HSE06 gives the P_Si–H complex near the interface between SiO2 and the polar faces of 4H-SiC (5.8 Å from the SiO2/4H-SiC(0001) Si-face interface (interface 1), on the 4H-SiC side) (remark: one site in one model; this method missed its lab check) a Fermi contact term of the P-31 hyperfine interaction on the highest-spin-density atom, charge state +1 of 378.7 MHz.